Calculations on hcp Ru (r2SCAN-relaxed structure) with r2SCAN + Boltzmann transport with a constant mean free path (remark: this method missed its lab check) yield an ordinary weak-field Hall coefficient at 295 K (negative if electron-like) (field along a) of 0.357 ×10⁻¹⁰ m³/C, an ordinary weak-field Hall coefficient at 295 K (negative if electron-like) (field along c) of 0.053 ×10⁻¹⁰ m³/C and an ordinary weak-field Hall coefficient at 295 K (negative if electron-like) (averaged over directions) of 0.255 ×10⁻¹⁰ m³/C.